First-principles data

Compound; Space group; Case; Method; Remark; Formation energy E_f [eV]
WV2IrO8; Imm2; neutral O vacancy (site 4 of 4), 36-atom cell, from the pure elements; PBEsol; doubtful; 4.0